Sn3Si2Ge2C3 (Cm) by SG4 (remark: doubtful) => energy of mixing from Sn3Si4C3 and Sn3Ge4C3 in the Cm structure 21.53 meV/atom
Sc4CNO2 (I4/mmm) by DFT (r2SCAN) => energy of formation -2.5 eV/atom
cubic Bi3Hf4Ir4Sb (P-43m) by r2SCANh => theoretical band gap 0.6 eV
tetragonal Ba2FO3Sc (P4/nmm), -2.4% [001] uniaxial strain by DFT (r2SCAN) => volume 17 Å³/atom
Cd7S4TeSe2 (Cm) by DFT (r2SCAN) => energy of formation -0.8 eV/atom
tetragonal ordered BeSe0.4Te0.6 (I-4m2), at 12 GPa by DFT-PBEsol => theoretical smallest direct gap 1.371 eV
orthorhombic antimonic oxide (Sb2O5) (Fdd2), +1% equibiaxial strain in (001) by DFT (LDA) => theoretical smallest direct gap 1.112 eV
orthorhombic HfMoN4Ti2 (Pmmm) by r2SCAN+D3(BJ)-ATM => density of states within about 0.2 eV of the Fermi level 0.432 states/eV per atom